Simulation summary

Crystal	Symmetry	Case	Theory	Remark	Result
ZnO (zinc oxide)	-	bromine hopping between interstitial positions, path: the lowest for long-range travel, charge -1	DFT-HSE06	not checked against measurements	migration barrier E_m 0.84 eV
the gas-phase abstraction Mo(PhMe)2 + H → Mo(cyclo[C(CH2)CHCHCHCHCH])(PhMe) + H2	-	-	ωB97X-D3(BJ)	-	entropy of activation at 298 K and 1 bar (doublet pathway, from separated reactants) -85.2 J/(mol K); ZPE correction to the doublet barrier height measured from the isolated reactants -6.5 kJ/mol
a-Ta2O5 (4.7 OH/nm²)	-	C atom (in C2H3O2; bonded to 2 O and C) of reacted acetic acid (split into C2H3O2 (on Ta) and H (on O)), adsorption density 0.79 nm⁻²	PBEsol ΔSCF on r2SCAN+rVV10 geometries	not checked against measurements; one small patch, and a learned potential made the glass; the surface is metastable, as it has a lower form; other products may be lower	C 1s BE shift (reference: C attached to C and 2 O in AcOH vapor) -2.08 eV
Al4Sb3As	P-43m	Re on Al's site, an ordered alloy	r2SCAN+rVV10 with HSE06 band edges	-	ZPL (e⁻ capture at q = +1) 0.94 eV; structural relaxation energy after a defect of charge +1 captures an electron 0.08 eV; emission FWHM at room temperature for electron capture in charge state +1 0.15 eV
amorphous indium-gallium oxide (1:1 In:Ga)	-	Ga atom (bonded to 4 O; 2.82 Å from the defect) at interstitial H (charge +1; as a hydroxyl; nearest metals In at 2.5 Å, In at 2.6 Å, In at 2.7 Å, Ga at 2.8 Å and Ga at 2.8 Å)	DFT-r2SCAN	not checked against measurements; a learned potential made the glass; includes a lasting rearrangement of the glass; without the cell's charged background, about 0.2 eV higher per unit of positive charge; with the core hole its sign may differ	Ga 1s BE shift (initial state only) vs. mean Ga BE of the defect-free film -0.03 eV; initial-state Ga 1s core-level shift (CLS) from the same atom's binding energy in the pristine structure 0.05 eV
reaction Rh(acac)(cod)* + H* → Rh(cod)* + Hacac* on Rh(211)	-	Hacac: acetylacetone (enol), acac: acetylacetonate, cod: 1,5-cyclooctadiene	RPBE//rev-vdW-DF2	this method puts whole depositions too far uphill	reaction energy with each species adsorbed separately -1.04 eV
GaP (gallium phosphide)	-	complex formed by a substitutional silicon impurity at the gallium site and a vacancy on the phosphorus sublattice, charge -1, spin 1/2, about C1 symmetry, nucleus: Ga with 4 P at 2.35 to 2.37 Å, 4.0 Å from the atom with the most spin	DD-PBE0 on HSE06 geometries	a lower, rearranged state exists; the isotropic part lacks core polarization	Fermi contact term for ⁶⁹Ga 103 MHz; ⁶⁹Ga anisotropic hyperfine parameter b (A∥ = a + 2b) 6.07 MHz
transition state of the gas-phase ligand exchange Mo(CH2CHCH2)Cp(CO)2 + GeH4 → MoHCp(CO)2 + GeH3CH2CHCH2	-	S = 0 pathway, step 1 of 2	ωB97X-D3(BJ)	-	Mo–C distance (bond broken in the reaction) 2.23 angstrom; Mayer bond order of the reaction's scissile Mo–C bond 1.05; Ge–H distance (bond broken in the reaction) 1.54 angstrom; Mayer bond order of the reaction's scissile Ge–H bond 0.89; Mo-H internuclear distance for the bond formed in going from reactants to products 2.65 angstrom; Mo-H MBO (bond formed on reaction) 0.07
gaseous SnF(hmds)	-	name: (bis(trimethylsilyl)amido)fluorotin	G0W0@ωB97X-D3(BJ)//ωB97X-D3(BJ)	not checked against measurements	binding energy of occupied level 8 counted down from the HOMO, degenerate levels counted once 13.4 eV; binding energy of occupied level 9 counted down from the HOMO, degenerate levels counted once 13.5 eV; binding energy of occupied level 10 counted down from the HOMO, degenerate levels counted once 13.8 eV; binding energy of occupied level 11 counted down from the HOMO, degenerate levels counted once 14.1 eV; binding energy of occupied level 12 counted down from the HOMO, degenerate levels counted once 14.3 eV; binding energy of occupied level 13 counted down from the HOMO, degenerate levels counted once 14.6 eV
Mn substituting for Ni at the Σ5 (210)[001] symmetric tilt grain boundary in CsCl-type NiAl	-	1.36 solute atoms per nm²	DFT-r2SCAN	-	nearest-neighbor Mn-Ni distance (shortest) 2.42 angstrom; nearest-neighbor Mn-Al distance (shortest) 2.53 angstrom; expansion normal to the boundary relative to the clean boundary 0.06 angstrom; magnetic moment of the Mn solute 3.47 μB
polar orthorhombic hafnia	Pca21	complex formed by a substitutional aluminum impurity at the hafnium site and a substitutional nitrogen impurity at the oxygen site, charge +3, at a 3-fold site of O, C1 symmetry, atom: the defect's Al, with 4 O, 1 N and 2 Hf as neighbours	DFT-r2SCAN	-	highest local vibrational mode (LVM) frequency with only this atom allowed to move 567 1/cm; Einstein-oscillator wavenumber ν̃_E for one atom vibrating along its second-stiffest axis in an otherwise rigid lattice 476 1/cm; single-atom vibrational frequency in the softest direction with all other atoms frozen 374 1/cm
freestanding (011)-oriented ZrO2 thin film 8 cation layers thick, cut from the ferroelectric orthorhombic Pca2_1 phase	-	P ∥ c, 1 × (O → NH) per face, 38 Å² cell	HSE06 on r2SCAN+rVV10 geometries	this method missed its lab check; it may have no barrier to the lower form; sensitive to the arrangement of H; only metastable; the k-mesh can miss a band edge	ionization energy from the bulk VBM at the positive polar surface 6.20 eV; IE from the bulk valence band edge (P⁻ face) 7.37 eV
Ru(C2H5)F4* + H* → RuF4* + C2H6* step on the (110) surface of RuAl with mixed Al/Ru termination	-	-	r2SCAN+rVV10//rev-vdW-DF2	the same calculation in rev-vdW-DF2 missed its lab check; the energy of spin polarization is rev-vdW-DF2's; only an estimate, as no saddle converged; the slab's lower magnetic state isn't used	ΔE‡ from the separately adsorbed reactants 2.21 eV
(0001) surface of β-Si3N4 bearing 6.0 NH2 and 6.0 NH per square nanometer	-	band of the antisymmetric N-H stretch of weakly hydrogen-bonded NH2 bonded to Hf and Si (the higher in wavenumber of 2 such; one mode per cell) at the reacting site after the step N-HfCl2(NH2)* + NH3 → N-HfCl(NH2)2* + HCl (earlier: HfCl4 binds at N-H and loses Cl as HCl, then NH3 replaces the grafted group's Cl with NH2, releasing HCl), A_cell = 1.5 nm²	r2SCAN+rVV10	not checked against measurements; the product may have lower forms	IR band intensity per simulation cell (electric field along the surface normal) 6.2 km/mol
InGaZnO4 (IGZO)	P2/m	complex formed by a substitutional tin impurity at the gallium site and a vacancy on the indium sublattice, cation-ordered structure, In site coordinated by 6 O, average distance 2.19 Å, total magnetic moment 2 μB for q = +2 and 1 μB for q = +1	r2SCAN + one-dimensional multiphonon theory with HSE06 coupling	the same atoms are lower as another defect; one charge would lose its carrier to a band; from an extrapolated curve; other routes probably dominate; such values missed their lab check badly, and real capture can be far faster	direct multiphonon-emission cross section for conduction-band electron capture at room temperature, q = +2 4.4e-20 cm²
glassy Ga2O3	-	Ga atom (bonded to 4 O; 3.45 Å from the defect) at interstitial H (charge +1; as a hydroxyl; nearest metals Ga at 2.4 Å, Ga at 2.4 Å, Ga at 2.5 Å, Ga at 2.5 Å and Ga at 2.6 Å)	DFT-r2SCAN	such values missed their lab check; a learned potential made the glass; the sign means little, as η is near 1	C_Q (e²qQ/h) of ⁷¹Ga 18.7 MHz; η (EFG) 0.91
interstitial Ga in a-SiCN:H with 21 at.% H	-	net charge +3, Fermi energy at midgap, cell average over ground-state sites	DFT-r2SCAN	not checked against measurements; the glass is a bond-switching model; the guest binds to a flaw of the glass in some cells; the glass settled further in some cells	E_sol (ref. bulk Ga) 3.54 eV; solution energy with a gas-phase Ga atom as reference 0.71 eV
O vacancy close to the GaN(0001)/HfO2 interface	-	depth 3.5 Å in a-HfO2 from interface 2 with the N face (000-1) of GaN, site with 4 Hf neighbours	DFT-HSE06	one site in one model; one charge is only metastable; the glass itself may hold the carrier; includes a wider rearrangement of the stack; a nearby site is lower; a lower state of another sort isn't counted; not converged with the cell's size; a lower structure may be missing; this method missed its lab check	defect transition level (+2/0) above E_V of GaN 4.05 eV; thermodynamic transition level (+2/0), energy below the conduction band edge of GaN -0.84 eV; Fermi level above the amorphous HfO2 VBM at which charge states +2 and 0 have equal formation energy 4.91 eV; trap depth below the conduction band of amorphous HfO2, +2/0 transition 0.65 eV
unpassivated GaAs(110) surface	-	etch step (*As)2(*AsH)GaBr → the surface without it + GaBr(g) (GaBr leaving; once the site has reacted with 1 HBr), 1.35 nm² slab model	r2SCAN+rVV10	-	Δμ per cell along the outward normal (final minus initial surface, any gaseous product removed) 0.22 e Å
4H-silicon carbide	P63mc	complex formed by a substitutional magnesium impurity at the silicon site and a substitutional phosphorus impurity at the carbon site, 4H polytype, charge 0, spin 1/2, on the quasi-cubic site of C and the quasi-cubic site of Si, about Cs symmetry, nucleus: P with 3 Si at 2.13 to 2.15 Å and 1 Mg at 2.34 Å, part of the defect, 3.22 Å from the atom with the most spin	PBEsol on HSE06 geometries	rough, as it's sensitive to the k-mesh; the isotropic part lacks core polarization; in a test radical the isotropic part was over 25% off the all-electron value	isotropic ³¹P hyperfine coupling constant 12.9 MHz; ³¹P anisotropic hyperfine coupling constant b (A∥ = a + 2b) 9.38 MHz
AlOs	Pm-3m	freestanding (110) thin film (t = 1.06 nm), number of atomic layers N = 5	PBEsol on rescaled r2SCAN geometries	-	electronic density of states at the Fermi energy, N(E_F) 0.939 states/(eV atom)
N2H4/Ir(111) with 1.2 EtCp nm⁻² preadsorbed	-	lateral cell area: 1.61 nm²	RPBE//rev-vdW-DF2	the same calculation in rev-vdW-DF2 missed its lab check on clean surfaces	adsorption energy ΔE_ads (exothermic negative) -0.62 eV
dimerized Si0.5Ge0.5(100)-(2×1) with all dimer atoms singly capped by chlorine	-	etch step H(g) → H (on the site's neighbour Ge), with the surface's Si-Ge parted (the first reaction of H• near the Si-Ge back bond of (*Ge)2SiCl2; once the site has reacted with 1 Cl2), near the site: one Ge that starts bonded to Si at 2.37, Si at 2.39, Si at 2.42 and Ge at 2.47 Å, 1.22 nm² cell	r2SCAN+rVV10	not checked against measurements; includes the strain of a crowded layer; one random arrangement of the alloy	reactant adsorption energy (negative if bound) -0.08 eV; reaction energy ΔE_r (product relative to isolated reactants) -1.11 eV
hydroxylated hexagonal La2O3(0001), with 10.0 OH per nm²	-	O atom (in C5H7O2; bonded to C, and to 2 La of the surface) of reacted acetylacetone (enol) (split into C5H7O2 (on La) and H (on O)), coverage 0.83 per nm²	HSE06 ΔSCF on r2SCAN+rVV10 geometries	its lab check passed, but had no case like this; one of several forms of this termination; the surface is metastable, as it has a lower form; the substrate's O line converged slowly; other products may be lower; a little less sure, as it converged slowly	O 1s core-level shift with respect to the substrate line 3.27 eV